Compound  Symmetry  Case  experiment  Method  Remark  Result
KSbSe$_{2}$ (001)  P2/c  6.3 Å thick film  -  rev-vdW-DF2  -  electron affinity 3.97 eV
Sc$_{2}$In$_{2}$AlN$_{5}$  C2/m  -  -  r²SCAN  -  hole mass (harmonic mean over directions) 0.722 m_e
ruthenium (Ru)  Fm$\bar{3}$m  (111) face, 8.7 Å thick film  -  GGA-PBEsol  -  density of states within about 0.2 eV of the Fermi level 1.632 states/eV per atom
AlIn3N4  P-43m  -  -  GGA-PBEsol  -  volume 14.1 Å³ per atom
ordered CaSe$_{0.5}$Te$_{0.5}$ (11$\bar{2}$0)  R$\bar{3}$m  6.5 Å thick film  -  LDA  -  surface energy 0.97 J/m²
rock-salt magnesium selenide (110)  Fm$\bar{3}$m  11.7 Å thick film  bulk MgSe (zinc blende, F-43m): band gap 4.05 eV (300 K)  GGA-PBEsol  -  computed smallest direct gap 1.172 eV
ordered Ga$_{0.5}$Al$_{0.5}$As (11$\bar{2}$0)  P3m1  8.0 Å thick film  -  r²SCAN  -  electron affinity 3.80 eV
ordered MoSe$_{1.5}$Te$_{0.5}$  P3m1  Bi substituting for Se (site 2 of 3), sublattice concentration 1/12  -  r²SCAN  doubtful: the moment doesn't fit the electron count, so bands are partly filled on this k-mesh  net spin moment of the cell 0.541 μB; largest spin moment on one atom 0.089 μB